Calculated properties

When MgRhF₆ (P3̄) is calculated with DFT-r2SCAN, the mean density of states in a window of roughly ±0.4 eV centred on E_F is 0.500 states/eV per atom, the spin polarization ratio near the Fermi energy is -78.97 %, the max. atomic spin moment m_s is 0.615 Bohr magnetons and the total energy with respect to the R3̄-ordered phase is 173.3 meV per atom.
When C6H5PO3 (P21/m) (at 1 GPa) is calculated with HSE06+D3, the volume per atom is 10 Å³/atom.
When Sr₂CrTaO₆ (P4/mbm) (collinear AFM, moments changing sign from one (100) plane to the next) is calculated with PBEsol+SOC (remark: doubtful: it includes the strain energy of another functional's geometry), the total energy with respect to the ferromagnetically initialized calculation is -220.4 meV per Cr atom.
When Ti₄FeRh (P4/mmm) (uniaxially strained by -1.5% along [110], zero transverse strain) is calculated with DFT-PBEsol, the mean density of states in a window of roughly ±0.2 eV centred on E_F is 0.807 states/eV per atom, the energy relative to the unstrained structure is 3.505 meV per atom and the uniaxial normal stress (compression negative) is -4.226 GPa.